Task: estimate the EAM (force field) result for AgW3 (Immm, no. 71) (remark: doubtful: it relaxed to a cell whose proportions differ from the given one's by over 8%).
Answer: minimum optical phonon frequency ω_min at the Γ point (imaginary modes negative) 103.1 cm^-1

Task: estimate the DFT-r2SCAN result for ScAgZnSn (Pmmm).
Answer: calculated density 7.297 g/cm^3, average nearest-neighbour interatomic distance 2.960 Å, lattice constant a 4.166 Å, cell parameter along the b axis 4.207 Å, c lattice constant 4.375 Å and ⟨dNN⟩ (Zn site, 12-fold coordination) 3.005 Å

Task: estimate the PET-OMat-S (machine-learned potential) result for CuRh2Ta (P4/mmm, no. 123) (remark: without LO-TO splitting).
Answer: highest-frequency Γ mode without LO–TO splitting 221 cm^-1

Q: What does DFT-HSE06 give for BaLa2Pt (R3m, no. 160) (in the unit cell of BaLa2Co) (remark: without LO-TO splitting)?
A: The highest-frequency Γ mode without LO–TO splitting is 125 cm^-1.

Task: estimate the DFT-r2SCAN result for RuZn2Zr2 (I4/mmm, no. 139).
Answer: average DOS within approximately ±0.2 eV of the Fermi level 0.662 states/eV per atom, unscreened plasma energy averaged over polarisation directions 2.912 eV, ħω_p,ab 3.204 eV, Drude ħω_p (c-axis component) 2.212 eV, bulk resistivity × MFP, directional mean 19.30 10⁻¹⁶ Ω m² and bulk resistivity × MFP, basal plane 16.42 10⁻¹⁶ Ω m²

Task: estimate the DFT-PBEsol result for Pd3RuSi8 (Pm-3m, no. 221).
Answer: V/N 15.4 Å³ per atom

Q: What does DFT-PBEsol give for IrRh7 (Fm-3m)?
A: The enthalpy of formation is -0.01 eV per atom.

Q: What does r2SCAN+rVV10 give for CaI6Mg2 (C2/m, no. 12)?
A: The minimum optical phonon frequency ω_min at the Γ point (imaginary modes negative) is 36.53 cm^-1.